Simulation summary

formula & symmetry & system & method & HSE06 energy separation between the deepest sulfur vacancy level and the nearer band edge [eV] & donor level below the CBM (HSE06) [eV] \\
\hline
NbS3-I & P-1 & S vacancy & the study of a defect in HSE06 (with r2SCAN+rVV10's lattice and size correction) & 0.22 & 0.91 \\